First-principles data

crystal, system, method, remark, ΔE_ads (negative means binding) [eV]
"CO adsorbed on bare α-quartz SiO2(0001), closed by siloxane bridges", "coverage 0.70 per nm², intact", HSE06-D3//r2SCAN+rVV10, not checked against measurements, -0.16
"Ti(OMe)4 adsorbed on hydroxylated α-Al2O3(0001), with 15.3 bridging OH per nm²", "molecular adsorption, coverage 0.73 nm⁻²", HSE06-D3//r2SCAN+rVV10, "not checked against measurements; counts from the monomer, though the vapour can be largely dimers", -1.44
"AlMe2Cl adsorbed on bare Si(100), with buckled dimers (p(2×2))", "coverage 0.85 per nm², intact", r2SCAN+rVV10, "this method missed its lab check; partly dissociated, with a bond stretched by over 18%; counts from the monomer, though the vapour can be largely dimers; at best metastable, as a reacted form is lower in r2SCAN+rVV10", -1.98
"AlHMe2 adsorbed on fluorinated monoclinic HfO2(-111), with 18.3 F per nm²", "molecular adsorption, coverage 0.76 nm⁻²", RPBE-D3//r2SCAN+rVV10, "not checked against measurements; counts from the monomer, though the vapour can be largely dimers; the surface is metastable, as it has a lower form; at best metastable, as a reacted form is lower in r2SCAN+rVV10; a bond of the surface opens", -1.36